First-principles data

Hf3ON2 in R-3m; r2SCAN; V/N 11.7 Å^3/atom